- reaction Si2Cl6* → SiCl2SiCl3* + Cl* on Si-terminated CoSi2(111) precovered with 3.4 (Cp) per nm², A = 1.49 nm²: RPBE//rev-vdW-DF2 (remark: the surface itself rearranges; the search may have missed a lower arrangement of the layer; the barrier may be too low, as DFT didn't follow the whole path) energy of the transition state relative to the gas-phase reactant 2.14 eV
- a-In–Ga–Zn–O with cation ratio In:Ga:Zn = 1:3:6, O atom (bonded to 1 In, 1 Ga and 1 Zn; to 1 In, 1 Ga and 2 Zn without the defect; 2.67 Å from the defect) at an O vacancy holding one H (charge -1; as H on metal; the missing O was bonded to 1 In, 1 Ga and 2 Zn; nearest metals Zn at 1.6 Å, Zn at 1.8 Å, Ga at 2.2 Å, In at 2.3 Å and Zn at 2.6 Å): r2SCAN meta-GGA (remark: such values missed their lab check; a learned potential made the glass; it may ionize in a larger cell; metals trap two of the electrons, and in HSE06 such forms are almost never as stable as charge +1) quadrupole coupling C_Q of ¹⁷O -5.47 MHz, field-gradient asymmetry η 0.75
- the reaction Ni(iPr-dad)2* → Ni(iPr-dad)* + iPr-dad* on Al-terminated NiAl(100), iPr-dad: 1,4-diisopropyl-1,4-diazabutadiene: r2SCAN+rVV10//rev-vdW-DF2 (remark: the same calculation in rev-vdW-DF2 missed its lab check; the path may rise further; only an estimate, as no saddle converged) activation barrier from the adsorbed reactant 0.21 eV, energy of the transition state relative to the gas-phase reactant -3.34 eV
- amorphous indium zinc oxide with an atomic In:Zn ratio of 5:1, In atom (bonded to 5 O; 3.87 Å from the defect) at interstitial H (charge -1; as H on metal; nearest metals In at 1.8 Å, In at 1.9 Å, In at 2.1 Å, Zn at 3.1 Å and In at 3.4 Å): HSE06 on r2SCAN geometries (remark: such values missed their lab check, which had only other elements; a learned potential made the glass; the structure isn't a minimum in HSE06; usually not the lowest form at this charge) quadrupole coupling C_Q of ¹¹⁵In 331 MHz